Simulation summary

At the PET-OMAD-S (machine-learned potential) level, W2IrRh (space group P4/mmm) (remark: without LO-TO splitting) shows a highest zone-center phonon frequency of 192 cm-1.

According to HSE06, Al5N3PAs (space group Imm2) has a formation energy of -0.87 eV/atom.

According to PBEsol, ScRh2CuB (space group P4/mmm) has a formation energy of -0.56 eV/atom.

At the rev-vdW-DF2 level, orthorhombic silicon diselenide shows a lowest optical phonon at the zone centre (negative if imaginary) of 54.09 cm⁻¹, a mean lattice thermal conductivity at 300 K of 4.721 W/(m K) and a mean lattice thermal conductivity at 300 K with a single isotope of each element of 4.924 W/(m K).

At the PBEsol level, SnFe3Ge2 (space group #191) (uniaxially strained by -1.5% along [11-20]) shows a lowest optical phonon at the zone centre (negative if imaginary) of 87.75 cm⁻¹.

At the PBEsol+DMFT level, wolframite-type nickel tungstate (biaxial ε∥ = -2%, (001) plane) (remark: not the ground state) shows a calculated band gap of 3.16 eV. Experiment gives unstrained NiWO4 (wolframite, P2/c) a band gap of 2.97 eV.

At the DSH level, scheelite-type BaWO4 (space group I41/a) shows a calculated smallest direct gap of 8.290 eV.

At the GFN1-xTB (tight binding) level, SiGe7 (space group P-4m2) (remark: without LO-TO splitting) shows a highest zone-center phonon frequency of 311 cm-1.